Q: What does PET-MAD-S 1.6 (machine-learned potential) give for MgPb4Se2S3 in Imm2, no. 44 (remark: doubtful: the cell and its end members may not have kept one structure)?
A: The energy of mixing from MgPb4S5 and MgPb4Se5 in the Immm structure is 4.924 meV/atom.